DFT results

Crystal, Space group, Theory, Remark, Result
orthorhombic radium manganese oxide RaMn2O3, "Immm, no. 71", HSE, -, calculated band gap 2.52 eV
orthorhombic Rh-Al compound Rh5Al6, "Immm, no. 71", r²SCAN, "metallic, and in good metals electrons carry most of the heat", bulk over shear modulus 1.87; longitudinal sound speed 6.61 km/s; transverse sound speed 3.69 km/s; mean sound speed 4.11 km/s; Debye temperature 507 K; minimum lattice thermal conductivity 1.3 W/(m K)
Li3NbS4, I-43m, r2SCAN shifted to the HSE06 gap, -, direct absorption at 589 nm 0.00 per μm; efficiency of an ideal solar cell 0.5 μm thick by direct absorption 15.0 %
orthorhombic strontium calcium copper oxide Sr2CaCu4O8, "Cmmm, no. 65", r²SCAN, -, formation energy -1.72 eV/atom